DFT results

MACE-MPA-0 (machine-learned potential) run on MgZn2S3 (P3m1) finished: heat of formation = -1.0 eV atom⁻¹
SCAN run on ordered In0.25Ga0.75Sb (No. 156) (remark: doubtful: it includes the strain energy of another functional's geometry) finished: heat of formation = -0.1 eV atom⁻¹
DFT (PBEsol) run on ordered Cd0.8Hg0.2Te (No. 44) finished: lowest zone-center optical phonon frequency (negative if imaginary) = 22.70 cm-1
DFT (PBEsol) run on LaTaO2S2 (No. 166) finished: heat of formation = -2.2 eV atom⁻¹
MACE-MPA-0 (machine-learned potential) run on TaMo3N4 (P-3m1) (remark: without LO-TO splitting) finished: highest-frequency Γ mode without LO–TO splitting = 589 cm-1
DFT (PBEsol) run on CoPd2NiGe4 (No. 6), -1% (001) biaxial strain finished: unit-cell parameter a = 5.504 Å, cell parameter along the b axis = 3.389 Å, lattice parameter c = 6.128 Å, mass per unit volume = 9.020 g cm⁻³, average nearest-neighbor distance = 2.390 Å, shortest bond length from Co to its first coordination sphere = 2.381 Å
DFT (PBEsol) run on HfNiSi4 (No. 38), external pressure of 4 GPa finished: near-Fermi-level density of states (DOS, window half-width ≈ 0.2 eV) = 0.544 states/eV per atom
DFT (PBE) run on Li3Pb (No. 225), cell parameters taken from Li3Ga finished: calculated band gap Eg = 0.0 eV